Calculated properties

r2SCAN on r2SCAN+rVV10 geometries gives a surface O atom (bonded to 2 Si, and to Si of the adsorbate; 0.7 Å below the adsorbate-free surface's top heavy atom) beside intact adsorbed Si(nPr)(OMe)3 on dried amorphous SiO2, with strained, exposed Si and 1.4 free OH per nm² (coverage 0.69 per nm²) (remark: one small patch, and a learned potential made the glass; the surface is metastable, as it has a lower form) an O Bader charge (ground state) of -1.62 e and a Bader charge of O with the core hole (hole charge included) of -0.95 e.
r²SCAN gives the hafnium–vacancy complex ($\mathrm{Hf_{In}}$–$\mathrm{V_{Zn}}$) in IGZO in P2/m (Ga and Zn ordered in rows, charge -1, on the In site with 6 O at 2.17 to 2.23 Å) a Bader charge of one O atom 1.3 Å from the defect center of -1.24 e, a Bader charge of one O atom 1.5 Å from the defect center of -1.28 e, a Bader charge of one O atom 2.7 Å from the defect center of -1.30 e, a Bader charge of one O atom 2.8 Å from the defect center of -1.32 e, a Bader charge of one Zn atom 2.8 Å from the defect center of 1.34 e and a Bader charge of one Ga atom 2.9 Å from the defect center of 1.93 e.